Q: What does r2SCAN give for the Cl(i) defect in hexagonal V2AlC (P63/mmc) (under 1 bar of Cl2, if no compound forms) (remark: not checked against measurements)?
A: The log₁₀ solubility of Cl (Cl/host atomic ratio) at 100 °C is -49.6, the log₁₀ solubility of Cl (Cl/host atomic ratio) at 400 °C is -29.9 and the log₁₀ solubility of Cl (Cl/host atomic ratio) at 800 °C is -20.8.

Q: What does RPBE on rescaled r2SCAN geometries give for the Cl(i) defect in tetragonal NbAl3 (I4/mmm) (under 1 bar each of HCl and H2, if no compound forms) (remark: not checked against measurements)?
A: The log₁₀ solubility of Cl (Cl/host atomic ratio) at 100 °C is -86.8, the log₁₀ solubility of Cl (Cl/host atomic ratio) at 400 °C is -50.1 and the log₁₀ solubility of Cl (Cl/host atomic ratio) at 800 °C is -33.0.

Task: estimate the r2SCAN result for the Cl(i) defect in cubic Mo3Si (Pm-3n) (under 1 bar each of HCl and H2, if no compound forms) (remark: not checked against measurements).
Answer: log₁₀ solubility of Cl (Cl/host atomic ratio) at 100 °C -121.6, log₁₀ solubility of Cl (Cl/host atomic ratio) at 400 °C -69.6 and log₁₀ solubility of Cl (Cl/host atomic ratio) at 800 °C -45.4